Computed values

compound  space group  case  theory  result
ZrTi6N7  C2/m  -1.6% biaxial strain in the (001) plane  GFN1-xTB (tight binding)  energy relative to the unstrained cell 5.708 meV/atom; mean in-plane stress, positive in tension -7.158 GPa
cubic Sn$_{3}$Bi$_{2}$  Pn$\bar{3}$m  +4.5% uniaxial deformation along [111]  PBE  energy relative to the unstrained cell 1.074 meV/atom; uniaxial stress, positive in tension 0.174 GPa
rhombohedral ordered Mg$_{0.5}$Zn$_{0.5}$Se  R3m  uniaxial [11$\bar{2}$0] strain of +1.5%, laterally clamped  PBEsol  energy relative to the unstrained cell 1.447 meV/atom; uniaxial stress, positive in tension 1.264 GPa
PbSnO$_{2}$  -  free-standing 2D crystal, +2% in-plane uniaxial strain perpendicular to the shortest lattice vector  PBE  energy relative to the unstrained cell 0.421 meV/atom; uniaxial stress, positive in tension 0.171 N/m
zinc-blende gallium bismuthide  -  -1.6% uniaxial deformation along [001]  r2SCAN  energy relative to the unstrained cell 1.054 meV/atom; uniaxial stress, positive in tension -0.664 GPa
In$_{4}$Ga$_{2}$Se$_{5}$S  -  free-standing 2D crystal, +0.75% equibiaxial in-plane strain  MACE-MPA-0 (machine-learned potential)  energy relative to the unstrained cell 0.936 meV/atom; mean in-plane stress, positive in tension 0.568 N/m
monoclinic ordered Hf$_{0.75}$Ti$_{0.25}$O$_{2}$  P2/m  (100) plane strained biaxially by -0.5%  MACE-MPA-0 (machine-learned potential)  energy relative to the unstrained cell 0.566 meV/atom; mean in-plane stress, positive in tension -1.484 GPa
trigonal Sc$_{2}$AlN$_{3}$  P$\bar{3}$m1  +2% uniaxial deformation along [11$\bar{2}$0]  rVV10  energy relative to the unstrained cell 4.260 meV/atom; uniaxial stress, positive in tension 6.302 GPa
hexagonal AlBNP  P$\bar{6}$m2  uniaxial [11$\bar{2}$0] strain of +2%, laterally clamped  PBE+D3(BJ)  energy relative to the unstrained cell 7.470 meV/atom; uniaxial stress, positive in tension 8.504 GPa
willemite-II silicon nitride  I$\bar{4}$3d  (001) biaxial strain, ε$_{∥}$ = +3%, ε$_{⊥}$ = 0  r2SCAN+rVV10  energy relative to the unstrained cell 31.53 meV/atom; mean in-plane stress, positive in tension 16.77 GPa
monoclinic ZrO2  P21/c  -1% uniaxial strain along [010]  rigid-ion Morse (force field)  energy relative to the unstrained cell 0.952 meV/atom; uniaxial stress, positive in tension -2.198 GPa
rhombohedral NiCu$_{3}$  R$\bar{3}$m  (0001) plane strained biaxially by -1%  MEAM (force field)  energy relative to the unstrained cell 2.368 meV/atom; mean in-plane stress, positive in tension -3.383 GPa
rhombohedral ordered MgGe$_{0.5}$Si$_{0.5}$O$_{3}$  R3  (0001) biaxial strain, ε$_{∥}$ = -3.6%, ε$_{⊥}$ = 0  MACE-MPA-0+D3(BJ) (machine-learned potential)  energy relative to the unstrained cell 42.25 meV/atom; mean in-plane stress, positive in tension -21.77 GPa
orthorhombic K$_{3}$TaNb$_{2}$O$_{9}$  Amm2  (100) plane strained biaxially by +3%  PBEsol  energy relative to the unstrained cell 13.85 meV/atom; mean in-plane stress, positive in tension 5.107 GPa
orthorhombic TiTaRuCo$_{5}$  Pmm2  (100) biaxial strain, ε$_{∥}$ = +2%, ε$_{⊥}$ = 0  MACE-MPA-0 (machine-learned potential)  energy relative to the unstrained cell 14.18 meV/atom; mean in-plane stress, positive in tension 8.765 GPa
hexagonal YLiSi  P$\bar{6}$2m  (0001) biaxial strain, ε$_{∥}$ = -3.6%, ε$_{⊥}$ = 0  PBEsol  energy relative to the unstrained cell 24.93 meV/atom; mean in-plane stress, positive in tension -5.986 GPa